Calculated properties

diamond (Fd-3m) with Sn on 3.12% of the C sites (5.5×10²¹ cm⁻³), periodic array of neutral dopants, at the undoped r2SCAN lattice, no spin-orbit coupling | HSE06 on r²SCAN geometries (remark: not checked against measurements) | Sn p level centre in the valence band, measured from the valence-band maximum: -1.17 eV | bottom of the Sn p level in the valence band (above the valence band edge): -1.31 eV | Sn p level top in the VB, measured from the VBM: -1.07 eV | occupation of the Sn p-like state in the valence band: 100 % | share on Sn of the Sn p level in the valence band: 28 %